Simulation summary

V2MoO8 (space group C2/m) by r²SCAN → elastic constant (C44) 49.1 GPa, elastic constant (C55) 69.6 GPa, elastic constant (C66) 52.9 GPa, elastic constant (C15) 9.1 GPa, elastic constant (C25) -5.2 GPa, elastic constant (C35) -2.9 GPa
Y4SnTe4 (space group C2/m) by r²SCAN+rVV10 → elastic constant (C46) -6.2 GPa